First-principles data

Mo substituting for one Co atom at a depth of 3.8 Å in Co/Si-terminated CoSi2(110) by rev-vdW-DF2 (remark: metastable, as the impurity lies lower away from the site) → height of Mo above the clean surface's top atoms -3.25 Å, displacement of Mo from the lattice site 0.54 Å, distance from Mo to the nearest Si 2.48 Å, Bader charge of Mo 0.00 e, largest displacement of a host atom 0.75 Å